With DFT (r2SCAN), we obtain for the InMo6Se8 Chevrel phase (11-23) surface a surface energy γ of 0.37 J m-2. Calculations on the Mg36CoIr17 (110) surface (No. 123) with DFT (r2SCAN) yield a surface energy γ of 1.57 J m-2. Calculations on the Hf3Zr6O (021) surface (No. 36) with DFT (r2SCAN) yield a surface energy γ of 1.99 J m-2. With DFT (r2SCAN), we obtain for the antifluorite K2O (111) surface (No. 225) a surface energy γ of 0.24 J m-2.